First-principles data

compound	space group	case	theory	result
TaCoTe2	P21/c	at 1.5 GPa	r2SCAN+D3(BJ)	longest distance from Co to its first shell of neighbours 2.890 Å; change in volume -3.460 %
orthorhombic ZrCoNiZn	F222	+3% biaxial strain in the (110) plane	r2SCAN meta-GGA	longest distance from Co to its first shell of neighbours 2.652 Å; strain normal to the (110) plane -2.389 %
hafnium titanium cobalt boride HfTiCo2B6	No. 12	at a pressure of 5 GPa	r2SCAN meta-GGA	longest distance from Co to its first shell of neighbours 2.258 Å; change in volume -1.772 %
orthorhombic Ti<sub>3</sub>Co<sub>3</sub>RuAl	C222<sub>1</sub>	-	DFT (PBEsol)	longest distance from Co to its first shell of neighbours 3.005 Å
CoNiCu4Al4	Cm	+1% uniaxial strain along [001]	r2SCAN meta-GGA	longest distance from Co to its first shell of neighbours 2.740 Å; mean transverse strain -0.278 %
monoclinic V<sub>2</sub>FeCo<sub>3</sub>	C2	+1.5% biaxial strain in the (001) plane	DFT (PBEsol)	longest distance from Co to its first shell of neighbours 2.656 Å; strain normal to the (001) plane -1.077 %
PtCo5Al6	Cmmm	at 4 GPa	r2SCAN meta-GGA	longest distance from Co to its first shell of neighbours 2.870 Å; change in volume -2.054 %
orthorhombic VCoGe	Pnma	-2.4% biaxial strain in the (001) plane	r2SCAN meta-GGA	longest distance from Co to its first shell of neighbours 2.870 Å; strain normal to the (001) plane 2.172 %
orthorhombic W<sub>5</sub>Co	Cmmm	-1.5% uniaxial strain along [100]	DFT (PBEsol)	longest distance from Co to its first shell of neighbours 2.670 Å; mean transverse strain 0.490 %
orthorhombic Mn<sub>2</sub>FeCo	Amm2	-1% biaxial strain in the (001) plane	r2SCAN meta-GGA	longest distance from Co to its first shell of neighbours 2.523 Å; strain normal to the (001) plane 0.771 %